DFT results

GdO2 (Fm-3m), at 4 GPa / rSCAN / magnetic moment 2.00 μB/atom
VS2, atomically thin sheet / WC / magnetic moment 0.27 μB/atom
CoMo3 (R-3m) / r2SCAN meta-GGA (remark: not the ground state) / magnetic moment 0.00 μB/atom
K2ZnCrF7 (Imma) / PBE+U / magnetic moment 0.27 μB/atom
InScMn2O6 (P-3m1, trigonal) / LAK / magnetic moment 0.80 μB/atom
MnFe2CoNi8 (P4mm, tetragonal) / WC / magnetic moment 1.29 μB/atom
NbCrCSi (R3m, rhombohedral), at 6 GPa / PBE+rVV10L / magnetic moment 0.19 μB/atom
Mn2PF (Pm) / DFT (PBE) / magnetic moment 0.00 μB/atom